Compound	Symmetry	Functional	Formation energy per atom [eV/atom]
TaNbOs	Cmmm, #65	r²SCAN	-0.3